First-principles data

| Formula | Space group | Case | Theory | sum of Ga atomic spin populations [electrons] | sum of P atomic spin populations [electrons] | sum of Pt atomic spin populations [electrons] |
|---|---|---|---|---|---|---|
| zinc-blende GaP | F-43m | Pt on Ga's site, charge -2, spin 1/2, about Cs symmetry | HSE06 hybrid DFT | 0.14 | 0.44 | 0.42 |